[MVS] Pb₂RuBiO₆ in Fm3̄m, with the lattice vectors of Ba₂RuBiO₆: largest atomic spin magnetic moment = 2.203 Bohr magnetons
[r²SCAN] SrNiCoSn₂ in P4/nmm, biaxially strained by -1% in the (001) plane: lattice parameter a = 4.482 Å, c = 10.20 Å, volumetric mass density = 7.175 g/cc, mean NN distance = 2.720 Å, min. Ni–1NN distance = 2.558 Å, longest Ni–X distance (X = first-shell neighbor) = 2.558 Å
[r²SCAN] Ni₄InSn₂Sb in Pmm2: N(E) within ~0.2 eV of E_F = 0.511 states/eV per atom
[QSGW] titanium orthosilicate (TiSiO₄) in I4₁/a, [110] axis strained uniaxially by +4.5%: calculated E_g^dir = 5.029 eV
[r2SCAN+D3(BJ)] HfZr3STe7 in P3m1, +1.6% biaxial strain in the (0001) plane: strain along the (0001) plane normal = -0.865 %
[HSE06] lead(IV) sulfide (PbS₂) in P6₃mc: calculated band gap = 0.74 eV
[Stillinger-Weber (force field)] Cd2SSe in P3m1, +1.12% shear strain between [11-20] and [1-100]: strain energy = 0.374 meV/atom, stress in shear = 0.407 GPa
[HSE06] CaLaSn₄ in F4̄3m (remark: doubtful): N(E) within ~0.2 eV of E_F = 0.749 states/eV per atom
[PBEsol] calcium hexaboride (CaB₆) in Pm3̄m: isotropic shear modulus μ (Hill approximation) = 83.93 GPa, polycrystalline Young's modulus (Hill) = 212.8 GPa, stiffness matrix element C11 = 440.4 GPa, stiffness matrix element C12 = 8.66 GPa, stiffness matrix element C44 = 39.05 GPa, ν_H = 0.268; vs expt.: Young's modulus 451 GPa (298 K)
[MACE-MPA-0 (machine-learned potential)] lithium stannate (Li₂SnO₃) in Cmc2₁: mean atomic volume = 12.4 Å³ per atom
[HSE06] YBiTe in P4/nmm (remark: doubtful: it includes the strain energy of another functional's geometry): E_form = -1.20 eV/atom
[r²SCAN] ZrTiZnGa in I4̄m2, biaxially strained by -2.4% in the (001) plane: N(E) within ~0.2 eV of E_F = 0.731 states/eV per atom, average v_F = 3.684 10⁵ m/s, strain energy = 8.808 meV/atom, average in-plane normal stress (+ tensile, − compressive) = -3.362 GPa
[HSE06] ordered Mg₀.₂Cd₀.₂Zn₀.₆Se in Imm2: lattice parameter a = 4.113 Å, b = 4.113 Å, c = 29.34 Å, volumetric mass density = 4.869 g/cc, mean NN distance = 2.503 Å
[PBEsol] YSc2GaN4 in P1, P1 order with 54% unlike pairs (remark: doubtful: it relaxed to a cell whose proportions differ from the given one's by over 8%): E_form = -1.46 eV/atom
[optB88-vdW] TiHfN2 in R-3m, at 2 GPa: N(E) within ~0.2 eV of E_F = 0.405 states/eV per atom, average v_F = 6.183 10⁵ m/s
[PET-OMAD-S (machine-learned potential)] YSc₂Ga₂N₅ in R3m: mean atomic volume = 11.0 Å³ per atom